Simulation summary

| Formula | Symmetry | Case | Theory | Mean initial-state estimate of the Zn 2p3/2 binding energy [eV] | Range of the initial-state estimates of Zn 2p3/2 over the sites [eV] |
|---|---|---|---|---|---|
| KZnP | P6_3/mmc | element: Zn | r2SCAN, initial state alone | 1021.04 | 0.00 |
| Mg2CdZn2Se5 | Imm2 | element: Zn | r2SCAN, initial state alone | 1019.86 | 0.00 |